{"compound": "MoNbAl6", "space_group": "C2/m", "method": "DFT (LDA)", "average of the 12 shortest interatomic distances from the Mo site [Å]": 2.758}